Na2SnS3 in C2/m | r²SCAN+rVV10 | energy of the next band above the CBM at the same k-point, relative to the CBM: 0.72 eV | smallest energy separation to the next band among states near the valence band maximum: 0.01 eV | effective hole mass m_h* along the direction of smallest mass: 0.83 m_e | hole effective mass in the heaviest direction: 4.43 m_e | energy separation between the VBM and the opposite-spin valence band edge: 0.00 eV | energy separation to the next band at the valence band maximum: 0.36 eV
Ag2GeTe2Se in Cmc21, temperature: 600, bands: hse06, carriers: holes, doping: 19 | AMSET without the carriers' screening of phonons (r²SCAN's bands fitted to HSE06's, with spin-orbit coupling) | μ_h (AMSET, 600 K): 17 cm²/Vs | hole drift mobility along the second-best axis at T = 600 K from AMSET: 17 cm²/Vs | relative contribution of polar optical phonons to hole scattering in the pure crystal at 600 K: 74 % | polar optical phonon scattering rate of holes in the pure crystal at 600 K: 68.2 per ps | μ_p from AMSET at 600 K and 10¹⁹ holes/cm³: 15 cm²/Vs | electrical conductivity σ computed with AMSET for 10¹⁹ cm⁻³ hole doping at 600 K: 23 S/cm
Pb3Hf2O9F2 in C2/c | r²SCAN+rVV10 | incompressibility: 103 GPa
Pb3Sn2O10 in C2/m, temperature: 300 | Boltzmann equation in PET-MAD, on a structure that the potential relaxed and DFT didn't | coherence (tunnelling) conductivity normalised to total κ_L at 300 K (BTE, MLIP force constants): 2.67 % | 4-phonon scattering normalised by total scattering for heat-transporting modes at 300 K (phonon Boltzmann equation, MLFF): 8.4 % | thermal-conductivity-weighted median phonon mean free path at 300 K from the BTE with a machine-learning interatomic potential: 38.4 nm | κ_L along a at 300 K (MLIP, BTE): 7.34 W m⁻¹ K⁻¹ | phononic thermal conductivity κ_ph parallel to the crystallographic b axis at 300 K from the BTE with a machine learning potential (MLP): 18.09 W m⁻¹ K⁻¹ | c-axis lattice thermal conductivity at 300 K from the Boltzmann transport equation with a machine-learned potential: 8.06 W m⁻¹ K⁻¹
CuPd3O4 in Pmna, start: r²SCAN+U | DFT (r²SCAN+U) | E_g (r2SCAN+U starting point of G0W0): 0.24 eV
Sr2PbO4-type manganese orthogermanate | Boltzmann equation in the hybrid HSE06 (remark: without scattering by spins) | κ_L,max/κ_L,min at 300 K (HSE06, BTE): 2.03 | smallest eigenvalue of κ_lat (HSE06, phonon BTE, T = 300 K): 5.51 W m⁻¹ K⁻¹ | directionally averaged HSE06 κ_L at 300 K: 7.84 W m⁻¹ K⁻¹
ZnAl6Si2 in C2/m, spin-orbit: if heavy | r²SCAN with the coupling to phonons | electronic heat capacity coefficient calculated with r2SCAN, after any correction for spin-orbit interaction: 13.44 mJ/(mol K²)
ScTi2W2MoC6 in P6_3/mmc | DFT-r2SCAN | ΔH_f: -0.6 eV per atom